Calculations on BaMgCu2 (P63/mmc) with GGA-PBEsol yield a lowest zone-centre optic mode frequency (negative when imaginary) of 41.09 cm⁻¹.
With PET-MAD-S 1.6 (machine-learned potential), we obtain for HfTi3C2As2 (P3m1) a lowest zone-centre optic mode frequency (negative when imaginary) of 110.2 cm⁻¹.
Calculations on V2MoPd (P4/mmm) with GGA-PBEsol yield a lowest zone-centre optic mode frequency (negative when imaginary) of 138.8 cm⁻¹.
Calculations on CaLaInGa (F-43m) with GGA-PBEsol yield a lowest zone-centre optic mode frequency (negative when imaginary) of 97.12 cm⁻¹.
With GGA-PBEsol, we obtain for AuSbS2 (P-1) a lowest zone-centre optic mode frequency (negative when imaginary) of 27.10 cm⁻¹.
With PET-MAD-S 1.6 (machine-learned potential), we obtain for Pd3Ag4 (Immm) a lowest zone-centre optic mode frequency (negative when imaginary) of 51.31 cm⁻¹.
With PET-OMat-S (machine-learned potential), we obtain for SrPdMnGe2 (I-4m2) a lowest zone-centre optic mode frequency (negative when imaginary) of 106.0 cm⁻¹.
Calculations on In3GaTeSe3 (Pm) with PET-OMat-S+D3(BJ) (machine-learned potential) yield a lowest zone-centre optic mode frequency (negative when imaginary) of 39.34 cm⁻¹.
Calculations on Ti2Co3Ge (P63/mmc) with SevenNet-0 (machine-learned potential) yield a lowest zone-centre optic mode frequency (negative when imaginary) of 80.77 cm⁻¹.
Calculations on SrIrBN (P4/nmm) with MACE-MPA-0 (machine-learned potential) yield a lowest zone-centre optic mode frequency (negative when imaginary) of 50.62 cm⁻¹.
With SevenNet-l3i5 (machine-learned potential), we obtain for LaZnGe2 (Cmcm) a lowest zone-centre optic mode frequency (negative when imaginary) of 40.93 cm⁻¹.
Calculations on Sr2PbSnO6 (P21/c) with MACE-MPA-0+D3(BJ) (machine-learned potential) yield a lowest zone-centre optic mode frequency (negative when imaginary) of 73.67 cm⁻¹.
With EAM (force field), we obtain for Co2Pd2Ni3 (R3m) a lowest zone-centre optic mode frequency (negative when imaginary) of 49.65 cm⁻¹.
Calculations on CaRuBN (P4/nmm) with PET-OMAD-S (machine-learned potential) yield a lowest zone-centre optic mode frequency (negative when imaginary) of 132.1 cm⁻¹.
With PET-MAD-S 1.6 (machine-learned potential), we obtain for YRuSb2 (P4/nmm) a lowest zone-centre optic mode frequency (negative when imaginary) of 58.94 cm⁻¹.
With EAM (force field), we obtain for ZrTiPd (P4/nmm) (remark: doubtful: it relaxed to a cell whose proportions differ from the given one's by over 8%) a lowest zone-centre optic mode frequency (negative when imaginary) of 87.73 cm⁻¹.
Calculations on MnPdS2 (R-3m) with GGA-PBEsol (remark: doubtful: it relaxed to a cell whose proportions differ from the given one's by over 8%) yield a lowest zone-centre optic mode frequency (negative when imaginary) of 98.39 cm⁻¹.
Calculations on Nb3Ag2 (I4/mmm) with GGA-PBEsol yield a lowest zone-centre optic mode frequency (negative when imaginary) of 109.9 cm⁻¹.
Calculations on Ga3Al2PSb4 (R3m) with GGA-PBEsol yield a lowest zone-centre optic mode frequency (negative when imaginary) of 33.18 cm⁻¹.
Calculations on Zr2Nb2CN3 (R3m) with GGA-PBEsol yield a lowest zone-centre optic mode frequency (negative when imaginary) of 124.4 cm⁻¹.
With GGA-PBEsol, we obtain for Co2Ni8Zn (C2/m) a lowest zone-centre optic mode frequency (negative when imaginary) of 154.0 cm⁻¹.
Calculations on GaBiTe2 (R-3m) with PET-MAD-S 1.6 (machine-learned potential) yield a lowest zone-centre optic mode frequency (negative when imaginary) of 52.73 cm⁻¹.
With PET-OMAD-S (machine-learned potential), we obtain for Ti2MoCu (Fm-3m) a lowest zone-centre optic mode frequency (negative when imaginary) of 179.2 cm⁻¹.
With rVV10, we obtain for Hf2NbSnS8 (P2/m) a lowest zone-centre optic mode frequency (negative when imaginary) of 37.51 cm⁻¹.
Calculations on Hf2Zr2Nb3N7 (C2/m) with PET-OMat-S (machine-learned potential) yield a lowest zone-centre optic mode frequency (negative when imaginary) of -122.0 cm⁻¹.
Calculations on RbHgTlCl6 (P312) with MACE-MPA-0 (machine-learned potential) yield a lowest zone-centre optic mode frequency (negative when imaginary) of 22.57 cm⁻¹.
Calculations on Pb3Zn2S2Te3 (Cm) with GGA-PBEsol yield a lowest zone-centre optic mode frequency (negative when imaginary) of 19.40 cm⁻¹.
Calculations on Ba2SnBi2 (Cmc21) with GGA-PBEsol yield a lowest zone-centre optic mode frequency (negative when imaginary) of 24.77 cm⁻¹.
With LDA, we obtain for LaTlI (P-3m1) a lowest zone-centre optic mode frequency (negative when imaginary) of 53.36 cm⁻¹.
Calculations on Sr2CaBN3 (P4/mmm) with GGA-PBEsol yield a lowest zone-centre optic mode frequency (negative when imaginary) of 27.10 cm⁻¹.
Calculations on AuSnSb2 (Cmmm) with PET-OMat-S (machine-learned potential) yield a lowest zone-centre optic mode frequency (negative when imaginary) of 50.78 cm⁻¹.
Calculations on TaSn2S4Se2 (Cm) with rVV10 yield a lowest zone-centre optic mode frequency (negative when imaginary) of 23.08 cm⁻¹.